Task: estimate the DD-PBE0 result for amorphous InGaZnO4 (quenching rate = 3 K/ps) with one O atom replaced by Cl (remark: a learned potential made the glass; not checked against measurements; some of its traps are shallow in r2SCAN, and may ionise in a larger cell).
Answer: std. dev. of the charge-state transition level ε(+1/-1) over sites 0.11 eV